Within DFT-r2SCAN, orthorhombic LaMoGa [Cmcm] is found to have a mass density of 7.05 g/cm3, a ΔE vs. competing phases of 48 meV atom⁻¹, a cohesive energy per atom of 4.55 eV/atom and a N(EF) of 0.56 per eV per atom.
Within DFT-r2SCAN, CsCl-type CsAu [Pm-3m] is found to have a mass density of 7.02 g/cm3, a ΔE vs. competing phases of -26 meV atom⁻¹ and a cohesive energy per atom of 2.41 eV/atom. When it is measured, the density is 7.065 g/cm³ (CsCl type).
Within DFT-r2SCAN, rhombohedral Ga2V4S7 [R3m] is found to have a mass density of 3.94 g/cm3, a ΔE vs. competing phases of 13 meV atom⁻¹ and a cohesive energy per atom of 4.60 eV/atom.
Within DFT-r2SCAN, Nb2HgZn2Al2Si2 [I4/mmm] is found to have a mass density of 7.11 g/cm3, a ΔE vs. competing phases of 306 meV atom⁻¹, a cohesive energy per atom of 3.70 eV/atom and a N(EF) of 0.39 per eV per atom.
orthorhombic HfNbSi2 [Pmma] was studied in DFT-r2SCAN, where its mass density equals 8.45 g/cm3, its ΔE vs. competing phases equals 80 meV atom⁻¹, its cohesive energy per atom equals 6.25 eV/atom and its N(EF) equals 0.49 per eV per atom.
Within r2SCAN+U, orthorhombic Ni2MnO2(BO3) [Pbam] is found to have a mass density of 5.17 g/cm3 and a ΔE vs. competing phases of -29 meV atom⁻¹.
Ti9PbSi2C6 [P-3m1] was studied in DFT-r2SCAN, where its mass density equals 5.62 g/cm3, its ΔE vs. competing phases equals 21 meV atom⁻¹, its cohesive energy per atom equals 6.43 eV/atom and its N(EF) equals 0.38 per eV per atom.
Within DFT-r2SCAN, In4Si [P-3m1] is found to have a mass density of 6.25 g/cm3, a cohesive energy per atom of 2.85 eV/atom and a N(EF) of 0.32 per eV per atom.
monoclinic MnCoB4 [P21/m] was studied in DFT-r2SCAN, where its mass density equals 6.04 g/cm3, its cohesive energy per atom equals 5.62 eV/atom and its N(EF) equals 0.006 per eV per atom.
rhombohedral Ra2LaTaO6 [R-3] was studied in DFT-r2SCAN, where its mass density equals 8.60 g/cm3, its ΔE vs. competing phases equals -46 meV atom⁻¹ and its cohesive energy per atom equals 6.51 eV/atom.
Within DFT-r2SCAN, hexagonal TiNiSn [P63mc] is found to have a mass density of 7.34 g/cm3, a ΔE vs. competing phases of 70 meV atom⁻¹ and a cohesive energy per atom of 4.71 eV/atom. In experiments on TiNiSn (AgAsMg type, F-43m), the density is 7.14 g/cm³ (powder, X-ray density).
Within DFT-r2SCAN, monoclinic TlAgF4 [C2/c] is found to have a mass density of 7.42 g/cm3, a ΔE vs. competing phases of 22 meV atom⁻¹ and a cohesive energy per atom of 3.14 eV/atom.